First-principles data

Pt2FeMg (P4/mmm), +1% equibiaxial strain in (001), other strain components zero; SevenNet-l3i5 (machine-learned potential) (remark: doubtful: it relaxed to a cell whose proportions differ from the given one's by over 8%); softest optical mode frequency at q = 0 (negative if unstable): 64.73 cm⁻¹